Computed values

B2GP-PLYP-D3(BJ)//ωB97X-D3(BJ) gives the gas-phase dissociative ionization e⁻ + SnCl4(NMe3) → SnCl4 + NMe3⁺ + 2 e⁻ (remark: not checked against measurements) a thermochemical onset at 0 K of 8.58 eV. CCSD(T)//ωB97X-D3(BJ) gives the gas-phase dissociative electron attachment e⁻ + RuH3 → RuH2⁻ + H (remark: not checked against measurements) a thermochemical onset at 0 K of 1.50 eV. PBE0-D3(BJ)//ωB97X-D3(BJ) gives ion-pair production in the gas phase (e + RhH(PF3)4 → RhH(PF3)3⁺ + PF3⁻ + e) (remark: not checked against measurements) a thermochemical onset at 0 K of 9.91 eV. r2SCAN-D4//ωB97X-D3(BJ) predicts that the electron-attachment-induced cleavage of vapor-phase CHClI2 into neutral CClI2 and the atomic hydrogen anion (remark: not checked against measurements) has a thermochemical onset at 0 K of 2.96 eV. PBE0-D3(BJ)//ωB97X-D3(BJ) predicts that the gas-phase dissociative electron attachment e⁻ + CrI2 → CrI + I⁻ (remark: not checked against measurements) has a thermochemical onset at 0 K of -0.53 eV. r2SCAN-D4//ωB97X-D3(BJ) gives the gas-phase electron-impact dissociative ionization Ir(O)H + e⁻ → O⁺ + IrH + 2e⁻ (remark: not checked against measurements) a thermochemical onset at 0 K of 18.83 eV. B2GP-PLYP-D3(BJ)//ωB97X-D3(BJ) gives the gas-phase dissociative ionization e⁻ + RuOF4 → RuF4⁺ + O + 2 e⁻ (remark: not checked against measurements; a ground state's spin is unsure) a thermochemical onset at 0 K of 15.47 eV. r2SCAN-D4//ωB97X-D3(BJ) predicts that the gas-phase ion-pair formation e⁻ + C2H5Cl → CH3CHCl⁺ + H⁻ + e⁻ (parent molecule: chloroethane) (remark: not checked against measurements) has a thermochemical onset at 0 K of 11.10 eV.